Calculated properties

formula & system & theory & remark & result \\
\hline
amorphous oxide of In and Ga in the atomic ratio 1:5 & H atom (neighbours Ga at 1.63 Å (which has 3 O), In at 2.19 Å (4 O); nearest O at 2.57 and 2.79 Å) at an O vacancy holding one H (charge 0; as H on metal; the missing O was bonded to 1 In and 2 Ga; nearest metals In at 1.9 Å, Ga at 2.0 Å, Ga at 2.3 Å, Ga at 3.2 Å and Ga at 3.6 Å) & LAK on r2SCAN geometries & a learned potential made the glass; this form is never the stable one in HSE06 & Ns↑ − Ns↓ in the atom's PAW sphere 0.040 electrons \\
α-cristobalite SiO2(101) surface with a coverage of 4.9 F/nm² & etch step (*O)SiF3 + HF(g) + NH3(g) → *OH + NH3(g) + SiF4(g) (HF breaking the last Si-O back bond, with NH3 as the proton's relay; once the site has reacted with 2 HF), 1.63 nm² surface cell & r2SCAN+rVV10 & the saddle covers only a later part of the step; so low a frequency is only rough & lower bound on the wavenumber of the unstable (imaginary) mode at the TS 81 cm^-1 \\
anti-CdI2-type silver subfluoride & geometry optimized at the r²SCAN level & DFT (PBEsol) & - & average carrier speed at the Fermi level 10.2 ×10⁵ m/s \\
atomic F adsorbed on θ-TaN(0001), with a full layer of NH in the places of the next N & coverage 1.12 per nm², reacted: HF (with H from the surface, unbound) & rev-vdW-DF2 & not checked against measurements; an idealized termination; other products may be lower & reactive adsorption energy relative to the gas-phase molecule (negative = exothermic) -3.67 eV \\